DFT results

## BiCd2SbO6 (No. 148)
DFT-LDA results
remark: without LO-TO splitting
highest Γ-point phonon frequency: 619 1/cm

## LaOsSi3 (lanthanum osmium silicide) (No. 107), in the LaFeSi3 lattice
DFT (PBEsol) results
remark: without LO-TO splitting
highest Γ-point phonon frequency: 441 1/cm

## Na2AcYS4 (P2/m), at 6 GPa
r2SCAN meta-GGA results
remark: without LO-TO splitting
highest Γ-point phonon frequency: 303 1/cm

## CsCl-type FeCo, under biaxial strain of -3% in the (111) plane, other dimensions fixed
EAM (force field) results
remark: without LO-TO splitting
highest Γ-point phonon frequency: 339 1/cm